DFT results

Crystal & Case & Method & Substitution energy E$_{sub}$ [eV] \\
\hline
2H-molybdenum ditelluride & Fe substitutional on Mo ($\mathrm{Fe_{Mo}}$), biaxial ε$_{∥}$ = -2% on (0001), doping level 1/8 & rev-vdW-DF2 & 1.5 \\